[HSE06 + spin-orbit coupling] InGaSb (12.5% In)/InAlSb (18.75% In) heterostructure (substrate: InAs0.5625Sb0.4375(001)): electron barrier from the first layer into the second = 0.800 eV, hole barrier from the first layer into the second = 0.433 eV, theoretical first layer's gap = 0.166 eV, theoretical second layer's gap = 1.400 eV
[HSE06 + spin-orbit coupling] InAsP (87.5% P)/InGaAs (50% In) heterostructure (substrate: InAs0.125P0.875(001)): electron barrier from the first layer into the second = -0.239 eV, hole barrier from the first layer into the second = -0.383 eV, theoretical first layer's gap = 1.227 eV, theoretical second layer's gap = 0.604 eV
[HSE06 + spin-orbit coupling] InAlP (37.5% In)/GaAsP (18.75% P) heterostructure (substrate: Al0.8125Ga0.1875As(110)): electron barrier from the first layer into the second = -0.060 eV, hole barrier from the first layer into the second = -0.729 eV, theoretical first layer's gap = 2.183 eV, theoretical second layer's gap = 1.394 eV
[a dielectric-dependent hybrid + spin-orbit coupling] Ba0.5Pb0.5SnO3/Ba0.5Pb0.5ZrO3 heterostructure (substrate: Ba0.5Pb0.5SnO3(001)) (remark: this method failed a lab check: barrier for electrons): electron barrier from the first layer into the second = 1.840 eV
[HSE06 + spin-orbit coupling] In0.1875Al0.8125Sb/GaSb on GaSb(110): electron barrier from the first layer into the second = -0.344 eV, hole barrier from the first layer into the second = -0.250 eV, theoretical first layer's gap = 1.187 eV, theoretical second layer's gap = 0.593 eV
[HSE06 + spin-orbit coupling] AlGaN (81.25% Al)/AlN heterostructure (substrate: AlN(0001)): electron barrier from the first layer into the second = 0.368 eV, theoretical first layer's gap = 5.180 eV, theoretical second layer's gap = 5.636 eV
[HSE06 + spin-orbit coupling] AlGaN (56.25% Al)/In0.3125Al0.625Ga0.0625N heterostructure (substrate: GaN(0001)): electron barrier from the first layer into the second = -0.970 eV, theoretical first layer's gap = 4.217 eV, theoretical second layer's gap = 2.923 eV
[HSE06 + spin-orbit coupling] AlAs/InAlP (62.5% In) heterostructure (substrate: GaAs(001)): electron barrier from the first layer into the second = 0.132 eV, hole barrier from the first layer into the second = 0.082 eV, theoretical first layer's gap = 1.971 eV, theoretical second layer's gap = 2.185 eV